First-principles data

formula	space group	case	theory	remark	result
Rh(acac)3* on Rh(111) with 15.9 Zn* per nm²	-	1.57 nm² cell, acac: acetylacetonate	rev-vdW-DF2	-	max. C-C bond length (adsorbate) 1.51 Å; longest intra-adsorbate Rh-O bond length 2.01 Å; d_C–O of the adsorbed species 1.28 Å
6-coordinate surface site on α-AlF$_3$(01$\bar{1}$2)	-	reaction Al* + F* + CH4(g) → Al(CH3)* + HF(g) at a top Al atom (originally bonded to 6 F), 1.92 nm² surface cell	ωB97M-V//r2SCAN+rVV10	not checked against measurements	energy of reaction for ligand uptake 2.06 eV
bare MgO(100)	-	surface O atom (bonded to 5 Mg, and to Si of the adsorbate; 0.1 Å above the adsorbate-free surface's top heavy atom) beside intact adsorbed SiH2(NEt2)2, coverage 0.57 per nm²	PBEsol ΔSCF on r2SCAN+rVV10 geometries	its lab check passed, but had no case like this	BE(O 1s) relative to E$_{vac}$ of the surface prior to adsorption (single-line experimental calibration) 535.25 eV; XPS chemical shift of O 1s from the substrate component 1.21 eV
SiH2(NHtBu)2 adsorbed on hydroxylated wurtzite ZnO(0001), with 5.6 bridging OH per nm²	-	adsorbed without dissociation, 0.69/nm²	r2SCAN+rVV10	the slab has an unscreened polarization field; a bond of the surface opens	deformation energy of the surface 1.99 eV; E$_{def}$(adsorbate) 2.67 eV; ΔE$_{int}$ of the deformed adsorbate and slab -6.84 eV; ΔE$_c$,nl on adsorption (nonlocal dispersion term) -0.82 eV
layer of atomically adsorbed N on the Si-terminated TaSi$_2$(10$\bar{1}$2) face	-	9.8 N atoms per nm²	RPBE on rescaled rev-vdW-DF2 geometries	the same calculation in rev-vdW-DF2 missed its lab check on pure metals; the layer reconstructs the surface, and other reconstructions may be lower	mean adsorption energy per N atom, N taken from gaseous NH$_3$ minus 3/2 H$_2$, negative if exothermic 0.30 eV
Si(OSiH$_3$)(OH)F-OSiH$_3$ + NH$_4$⁺/F⁻ (aqueous Si–O cleavage, SiO$_2$ cluster model)	-	microsolvated by 3 additional H2O, c(preassociated etchant) = 1 mol/L, associative path	ωB97M-V/SMD//B3LYP-D4	this method missed its lab check; the change with temperature is unreliable	ΔG‡(80 °C, largest rise from reactants or any earlier minimum) 75.0 kJ/mol; log10(k$_{Eyring}$/s⁻¹) per bond at 80 °C with 1 mol/L pre-associated etchant 1.8
CH$_3$OH* → CH$_3$* + OH* on Al-terminated NiAl(100)	-	-	harmonic transition-state theory on optB88-vdW//rev-vdW-DF2	the same calculation in rev-vdW-DF2 missed its lab check on barriers	log₁₀ of the forward rate constant k$_f$ (s⁻¹) at 200 °C 6.0; log₁₀ of the forward rate constant k$_f$ (s⁻¹) at 300 °C 7.6; log₁₀ of the forward rate constant k$_f$ (s⁻¹) at 400 °C 8.7; log₁₀(k_−1/s⁻¹), reverse step, per site with θ = 1 for each reacting adsorbate, T = 300 °C -14.4; log10 of the reactive sticking probability at 300 °C -0.2
cubic Al (aluminium)	Fm$\bar{3}$m, cubic	F randomly substituted for Al, defect-to-lattice-site ratio 2.9:100	r2SCAN on PBEsol geometries	many defects may have changed form on relaxing	approximate Al share of the projected DOS at the Fermi level 98 %; approximate F share of the projected DOS at the Fermi level 2 %
c-boron nitride	-	substitutional Fe on the B site, defect charge -2, spin magnetic moment 3 μ$_B$	r2SCAN + T-matrix	not checked against measurements; the defect's scattering is probably a little low; a charged defect's resonance can depend on the cell's size; leaves out scattering by the defect's spin or reorientation	first (lowest) phonon-scattering resonance frequency, from phase shifts, whether sharp or broad 6.7 THz
HfSiO4	I41/amd	B on Si's site next to P on Si's site, in its lowest form at each charge	DD-r2SCAN	the supercell may bias an open shell's anisotropy; not checked against measurements	strain derivative of the defect formation energy, dE_f/dε, for biaxial tension in the (001) plane, q = +1, E$_F$ at the VBM 45 meV/%; strain sensitivity of the defect formation energy under [100] uniaxial tensile stress, signed minimum over orientations (q = +1, Fermi level at VBM) -16 meV/%; maximum strain derivative of the defect formation energy over orientations, uniaxial tension along [100], charge state +1, Fermi level at the VBM 59 meV/%
reactant complex of the gas-phase oxidative addition Rh(Me-amd)(CO)$_2$ + HBr → RhH(Me-amd)Br(CO)$_2$	-	singlet; Me-amd: N,N'-dimethylacetamidinate	ωB97X-D3(BJ)	-	d(Br–H) for the bond broken by the reaction 1.48 Å; Br–H Mayer BO (bond cleaved in the reaction) 0.81; r(Rh–Br) for the bond made in the reaction 3.48 Å; bond order (Mayer) of the Rh–Br bond formed on going from reactants to products 0.13; r(Rh–H) for the bond made in the reaction 2.03 Å; bond order (Mayer) of the Rh–H bond formed on going from reactants to products 0.13
LaAlO$_3$ glass	-	one N2 molecule, at one cell's bottleneck, in a ring of 2 Al, 2 La and 4 O atoms, centred 1.54 Å from the nearest atom of the undisturbed glass, closest contact N to O 2.32 Å	r2SCAN on r2SCAN+rVV10 geometries	not checked against measurements; a learned potential made the glass; bonds of the glass change; a lower path may be missing	permeation barrier (highest point on the lowest-barrier path through the glass, relative to the free gas) 3.44 eV; overall diffusion barrier along the optimal minimum-energy path (MEP) through the glass, referenced to the lowest-energy site 2.51 eV
gas-phase oxidative addition Ir(acac)(cod) + CH4 → IrH(acac)(CH3)(cod)	-	acac: acetylacetonate, cod: 1,5-cyclooctadiene	ωB97X-D3(BJ)	a species has a lower, rearranged form	C–H distance in the product (broken bond) 2.44 Å; C-H Mayer BO (cleaved bond, product) 0.03; d(Ir–C) of the new bond in the product 2.07 Å; Mayer bond order (MBO) of the newly formed Ir–C bond in the product 0.98; d(Ir–H) of the new bond in the product 1.56 Å; Mayer bond order (MBO) of the newly formed Ir–H bond in the product 0.87
Ge(100)-(2×1), with one H on each dimer atom	-	etch step (*Ge)GeI3 → *GeI + GeI2(g) (GeI2 leaving; once the site has reacted with 2 HI), 1.28 nm² cell	RPBE//r2SCAN+rVV10	not checked against measurements; may include the relief of strain in an etched pit	reaction energy to the adsorbed final state, before desorption -0.08 eV
Sn at the Mo(110)/bilayer graphene coincidence interface	-	most compressed Mo site, substitutional, solute density 1 per 1.12 nm², matching ratio 16:22 surface cells, θ = 6.2°, graphene strain of -0.1% and -2.6%	r2SCAN+rVV10	not checked against measurements; an idealized interface, with no sites tried inside the graphene	segregation energy ΔE$_{seg}$ from a bulk Mo substitutional site (negative if bound) 0.21 eV
BiSbTe3	P2/m	interstitial Ta, an ordered alloy, with the pure elements as reservoirs	r2SCAN+rVV10 with HSE06 band edges	an unsure finite-size correction; a lower state may be missing; not checked against measurements	defect formation energy at mid-gap 1.60 eV; most stable charge state with the Fermi level at midgap 3 e
OH-terminated a-SiO$_2$, 4.1 OH/nm²	-	etch step (*O)3SiF + HF(g) + NH3(g) → (*O)2SiF2 + *OH + NH3(g) (HF breaking the Si-O back bond, with NH3 as the proton's relay), initial bond lengths at one Si site: Si–F 1.59 Å, Si–O 1.60, 1.63, 1.63 Å, cell area 1.45 nm²	transition-state theory on HSE06-D3(BJ)//r2SCAN+rVV10	r2SCAN+rVV10 missed its lab check on barriers; one patch of a glass that a learned potential made; one site of one small amorphous model; the products lie above the transition state; the reference surface relaxed to a lower form; the surface is metastable, as it has a lower form	log10 of the rate constant (s⁻¹) from the adsorbed state at 25 °C 2.9; log10 of the rate constant (s⁻¹) from the adsorbed state at 250 °C 7.3; log10 of the rate constant (s⁻¹) from the adsorbed state at 600 °C 9.7
P63mc 4H-SiC with 6.25% Pb occupancy of the C sublattice (3.0×10²¹ cm⁻³)	-	periodic supercell, dopant charge state q = 0, h site next to 4 Si, undoped r2SCAN cell parameters, site point group 3m, SOC not included	HSE06 on r2SCAN geometries	not checked against measurements; the structure may be peculiar to so small a cell; another form is close in energy, and other methods may prefer it; the doped cell is a semimetal; the conduction band edge is ill-defined	change in energy on doping of the fourth-lowest level of the split conduction band edge 0.356 eV; CB-edge spectral weight in the fourth-lowest split level 12 %; shift on doping of the fifth-lowest level into which the conduction band edge splits 0.676 eV; spectral weight of the fifth-lowest level into which the conduction band edge splits 13 %
cubic CoAl (cobalt monoaluminide)	Pm$\bar{3}$m, cubic	tensile loading in the [110] direction, uniaxial stress state	r²SCAN	not checked against measurements; run without spin, though a magnetic state lies lower at the highest stress; in r2SCAN an instability sets in before the peak	engineering strain corresponding to the ideal tensile strength 25 %
amorphous SiO$_2$ containing one OH for every six silicon atoms (simulated as Si$_{36}$O$_{75}$H$_6$)	-	one Cl2 molecule, single-cell bottleneck, center-to-nearest-atom distance 0.73 Å in the pristine glass, closest approach 2.31 Å between Cl and H	r2SCAN on r2SCAN+rVV10 geometries	not checked against measurements; the glass is a bond-switching model	permeation barrier (highest point on the lowest-barrier path through the glass, relative to the free gas) 1.35 eV; overall diffusion barrier along the optimal minimum-energy path (MEP) through the glass, referenced to the lowest-energy site 1.36 eV
Ga-Zn-O in the amorphous phase (Ga:Zn at. ratio 2:1)	-	Zn atom (bonded to 4 O; 3.69 Å from the defect) at an O vacancy (charge 0; the missing O was bonded to 2 Ga and 1 Zn; nearest metals Ga at 1.5 Å, Ga at 1.6 Å, Zn at 1.6 Å, Zn at 3.7 Å and Ga at 3.8 Å)	r²SCAN	not checked against measurements; a learned potential made the glass; with the core hole its sign may differ	initial-state ΔBE(Zn 1s) vs. the Zn mean in the defect-free film 0.02 eV; change in the atom's initial-state Zn 1s binding energy on introducing the defect 0.03 eV
oxygen vacancy with 2 incorporated hydrogen atoms near the interface of amorphous ZrO$_2$ on amorphous Al$_2$O$_3$	-	a-Al$_2$O$_3$ side of interface 1, d = 0.1 Å	HISS	one site in one model; the defect moves or rebonds away from this site; not checked against measurements	−ΔE for the capture of 2 free H atoms, with q = +1 before and after capture 3.38 eV
CH$_3$CHCH$_2$(ads) → CH$_2$CHCH$_2$(ads) + H(ads) on Al/Cu-terminated θ-CuAl$_2$(101)	-	-	harmonic transition-state theory on rev-vdW-DF2	this method missed its lab check on barriers	log₁₀ of the forward rate constant k$_f$ (s⁻¹) at 200 °C 7.4; log₁₀ of the forward rate constant k$_f$ (s⁻¹) at 300 °C 8.5; log₁₀ of the forward rate constant k$_f$ (s⁻¹) at 400 °C 9.3; log10 of the reactive sticking probability at 300 °C -5.5
TiO$_2$/GeO$_2$ superlattice (anatase structure, (001) orientation)	-	alternating 5 and 1 cation layers, stress-free, space group I$\bar{4}$m2	r2SCAN+rVV10	not checked against measurements	mean bond distance around Ti 1.942 Å; minimum first-shell bond length R$_{min}$ of Ti 1.920 Å; effective coordination number of Ti 5.9; largest Ti displacement magnitude u$_{max}$ from ideal positions 0.04 Å; mean bond distance around Ge 1.898 Å; minimum first-shell bond length R$_{min}$ of Ge 1.878 Å